Computed values

When NiYGe2 (Cmcm) is calculated with DFT-r2SCAN, the ħΩ_p is 4.6 eV, the Fermi-surface rms of the electron group velocity is 0.58 ×10⁶ m/s, the electron–phonon coupling-weighted log-average phonon energy ħω_log is 14 meV, the ħω̄_2 is 17 meV, the product λ⟨ω²⟩ of electron-phonon coupling strength and mean-square phonon energy is 150 meV² and the median phonon energy weighted by α²F(ω)/ω is 14 meV.